Calculated properties

When a free pair of neutral strontium and zirconium atoms (lowest electronic state found, relative to the separated-atom limit) is calculated with scalar-relativistic MP2 (remark: not checked against measurements), the interaction energy at a separation of 1.8 Å is 8.540 eV, the interaction energy at a separation of 2 Å is 3.545 eV and the interaction energy at a separation of 2.2 Å is 1.475 eV.

We ran scalar-relativistic PBE0 on a free pair of neutral germanium and niobium atoms (lowest electronic state found, relative to the separated-atom limit) (remark: not checked against measurements) and found that its interaction energy at a separation of 0.3 Å is 8334.4 eV, its interaction energy at a separation of 0.35 Å is 5620.0 eV, its interaction energy at a separation of 0.4 Å is 3885.3 eV, its interaction energy at a separation of 0.45 Å is 2783.7 eV, its interaction energy at a separation of 0.5 Å is 2060.4 eV and its interaction energy at a separation of 0.6 Å is 1097.4 eV.

We ran scalar-relativistic PBE0 on an isolated pair of neutral Ge and Cs atoms (lowest electronic state found, relative to the separate atoms) (remark: not checked against measurements) and found that its interaction energy at a separation of 2.2 Å is 1.751 eV, its interaction energy at a separation of 2.4 Å is 0.436 eV, its interaction energy at a separation of 2.6 Å is -0.626 eV and its interaction energy at a separation of 2.8 Å is -1.263 eV.

When a free pair of neutral rubidium and bismuth atoms (lowest electronic state found, relative to the separated-atom limit) is calculated with scalar-relativistic MP2 (remark: not checked against measurements), the interaction energy at a separation of 1 Å is 290.0 eV.

We ran scalar-relativistic CCSD(T) on a free pair of neutral silicon and copper atoms (lowest electronic state found, relative to the separated-atom limit) (remark: not checked against measurements) and found that its interaction energy at a separation of 1.8 Å is -1.033 eV and its interaction energy at a separation of 2 Å is -2.016 eV.

When a free pair of neutral calcium and tungsten atoms (lowest electronic state found, relative to the separated-atom limit) is calculated with scalar-relativistic r2SCAN (remark: not checked against measurements), the interaction energy at a separation of 0.3 Å is 8435.3 eV, the interaction energy at a separation of 0.35 Å is 5630.7 eV, the interaction energy at a separation of 0.4 Å is 3865.4 eV, the interaction energy at a separation of 0.45 Å is 2703.7 eV, the interaction energy at a separation of 0.5 Å is 1937.3 eV and the interaction energy at a separation of 0.6 Å is 1066.3 eV.

We ran scalar-relativistic LDA on a free pair of neutral potassium and bismuth atoms (lowest electronic state found, relative to the separated-atom limit) (remark: not checked against measurements; lacks spin-orbit coupling, which matters here) and found that its interaction energy at a separation of 1.1 Å is 132.9 eV, its interaction energy at a separation of 1.2 Å is 91.05 eV, its interaction energy at a separation of 1.3 Å is 62.55 eV, its interaction energy at a separation of 1.4 Å is 42.94 eV, its interaction energy at a separation of 1.5 Å is 29.42 eV and its interaction energy at a separation of 1.6 Å is 20.11 eV.

When an isolated neutral Li–Li atom pair (lowest electronic state found, relative to the separated-atom limit) is calculated with scalar-relativistic LDA (remark: not checked against measurements), the interaction energy at a separation of 2 Å is -0.405 eV and the interaction energy at a separation of 2.2 Å is -0.754 eV.

We ran scalar-relativistic ωB97M-V on an isolated pair of neutral Hf and Pt atoms (lowest electronic state found, relative to the separate atoms) (remark: not checked against measurements; lacks spin-orbit coupling, which matters here) and found that its interaction energy at a separation of 1.1 Å is 171.2 eV, its interaction energy at a separation of 1.2 Å is 104.3 eV, its interaction energy at a separation of 1.3 Å is 63.15 eV, its interaction energy at a separation of 1.4 Å is 37.44 eV, its interaction energy at a separation of 1.5 Å is 21.10 eV and its interaction energy at a separation of 1.6 Å is 10.81 eV.

We ran scalar-relativistic r2SCAN on an isolated neutral Ne–Ne atom pair (lowest electronic state found, relative to the separated-atom limit) (remark: this method missed its lab check on noble gases' repulsion below 80 eV) and found that its interaction energy at a separation of 0.1 Å is 7646.8 eV, its interaction energy at a separation of 0.125 Å is 5365.9 eV, its interaction energy at a separation of 0.15 Å is 3960.5 eV, its interaction energy at a separation of 0.2 Å is 2396.4 eV, its interaction energy at a separation of 0.25 Å is 1569.9 eV and its interaction energy at a separation of 0.3 Å is 1060.8 eV.

When a free pair of neutral manganese and lutetium atoms (lowest electronic state found, relative to the separated-atom limit) is calculated with scalar-relativistic PBE0 (remark: not checked against measurements), the interaction energy at a separation of 0.3 Å is 9787.1 eV, the interaction energy at a separation of 0.35 Å is 6497.0 eV, the interaction energy at a separation of 0.4 Å is 4393.7 eV, the interaction energy at a separation of 0.45 Å is 3038.8 eV, the interaction energy at a separation of 0.5 Å is 2158.5 eV and the interaction energy at a separation of 0.6 Å is 1157.9 eV.

We ran scalar-relativistic Hartree-Fock on an isolated pair of neutral B and F atoms (lowest electronic state found, relative to the separate atoms) (remark: not checked against measurements) and found that its interaction energy at a separation of 0.25 Å is 703.8 eV, its interaction energy at a separation of 0.3 Å is 481.3 eV, its interaction energy at a separation of 0.35 Å is 349.4 eV, its interaction energy at a separation of 0.4 Å is 262.5 eV, its interaction energy at a separation of 0.45 Å is 195.9 eV and its interaction energy at a separation of 0.5 Å is 142.0 eV.